{"formula": "In₄GaP₂As₃", "sg": "R3m, no. 160", "xc": "PET-MAD-S 1.6 (machine-learned potential)", "shear modulus (Hill average) [GPa]": 29.07, "Young's modulus (Hill average) [GPa]": 75.21, "elastic constant C11 [GPa]": 104.6, "elastic constant C12 [GPa]": 41.05, "elastic constant C13 [GPa]": 34.36, "elastic constant C33 [GPa]": 118.0}
{"formula": "rutile hafnium dioxide", "case": "uniaxial strain ∥ [100]: -3%, transverse dimensions constant", "xc": "TASK", "calculated smallest direct gap [eV]": 5.680, "measured": "unstrained HfO2 (phase not stated): smallest direct gap 5.9 eV"}
{"formula": "Rb₄PtPdC₄", "sg": "P-3m1, no. 164", "case": "fixed Cs₄PtPdC₄ cell", "xc": "DFT-PBEsol", "mean distance to the nearest neighbour [Å]": 2.215, "mean distance from the Rb site to its 9 nearest neighbours [Å]": 3.503}
{"formula": "NbWMoS₆", "sg": "Cm, no. 8", "case": "(100) biaxial strain, ε = +2%", "xc": "PBE+D3(BJ)", "longest distance from W to its first shell of neighbours [Å]": 2.427, "strain normal to the (100) plane [%]": -1.779}